When the (0001) surface of Au2SnSb2 in R-3m (8.0 Å film) is calculated with DFT-HSE06, the computed band gap is 0.00 eV.
When a neutral Se vacancy (site 1 of 5) in In7GaTe3Se5 in P3m1 (48-atom cell, from the pure elements) is calculated with r2SCAN+D4 (remark: doubtful: it includes the strain energy of another functional's geometry), the E<sub>form</sub> is 2.83 eV.
When Ga<sub>5</sub>AlSb<sub>6</sub> in Pm, no. 6 is calculated with optB88-vdW, the computed electronic gap between occupied and empty levels is 0.103 eV.
We ran DFT-HSE06 on Ga<sub>4</sub>Al<sub>3</sub>P<sub>3</sub>As<sub>4</sub> in R3m, no. 160 and found that its computed largest E<sub>g</sub> near the Fermi energy is 1.987 eV and its computed electronic gap between occupied and empty levels is 1.987 eV.
We ran DFT-r2SCAN on Ti<sub>5</sub>Al<sub>2</sub>C<sub>3</sub> in R-3m, no. 166 and found that its density of states N(E) averaged over approximately E<sub>F</sub> ± 0.4 eV is 0.324 states/eV per atom.
When a neutral Si interstitial in CaLaAgSi<sub>3</sub> in Fmmm, no. 69 (24-atom cell, from the pure elements) is calculated with DFT-HSE06 (remark: doubtful: it includes the strain energy of another functional's geometry), the E<sub>form</sub> is 2.20 eV.
When W substituting for Nb in Nb3Rh in Pm-3n (1 in 24) is calculated with r2SCAN+rVV10 (remark: doubtful: it includes the strain energy of another functional's geometry), the substitutional energy is 0.60 eV.
When Cl substituting for Br (site 1 of 3) in Rb2CuBr3 in Pnma (1 in 24) is calculated with DFT-HSE06 (remark: doubtful: it includes the strain energy of another functional's geometry), the substitutional energy is -0.24 eV.
We ran r2SCAN+D3(BJ)-ATM on the (010) surface of MgHg2SSe2 in Cmc21 (10.9 Å film) and found that its electron affinity is 4.54 eV.
We ran DFT-r2SCAN on Ir substituting for Zr in cubic zirconium pyrovanadate in Pa-3, no. 205 (1 in 4) and found that its lattice parameter a is 8.822 angstrom, its average distance from the dopant site to its 6 nearest neighbors is 1.942 angstrom and its ΔV<sub>atom</sub>/V<sub>atom</sub> is -3.067 %.
When Ba<sub>3</sub>IrO<sub>6</sub> in C2/m, no. 12 is calculated with DFT-PBEsol (remark: not the ground state), the magnetic moment is 0.29 μB per atom.
We ran DFT (LDA) on ZrPS in P4/nmm and found that its density of states N(E) averaged over approximately E<sub>F</sub> ± 0.2 eV is 0.329 states/eV per atom.
We ran DFT-r2SCAN on Cd substituting for Mg in Mg<sub>2</sub>Pd<sub>5</sub>Al in Pbam, no. 55 (1 in 8) and found that its lattice parameter a is 5.455 angstrom, its unit-cell parameter b is 10.64 angstrom, its c-axis length is 4.137 angstrom, its average distance from the dopant site to its 12 nearest neighbors is 2.826 angstrom and its ΔV<sub>atom</sub>/V<sub>atom</sub> is 0.772 %.
We ran DFT-HSE06 on Hg substituting for Al (next to 6 Al, 2 Cu, 2 Ti and 2 W) in Ti<sub>2</sub>WCuAl<sub>8</sub> in Amm2, no. 38 (1 in 24) and found that its density of states N(E) averaged over approximately E<sub>F</sub> ± 0.4 eV is 0.299 states/eV per atom.
When a neutral Ba interstitial in BaIrPdO6 in P312 (27-atom cell) is calculated with r2SCAN-L, the total spin magnetic moment of the cell is 7 μ_B and the maximum site-projected spin moment is 1.084 μ_B.
We ran r2SCAN+rVV10 on Na<sub>2</sub>TcI<sub>6</sub> in R-3, no. 148 and found that its lattice parameter a is 7.501 angstrom and its c-axis length is 18.84 angstrom.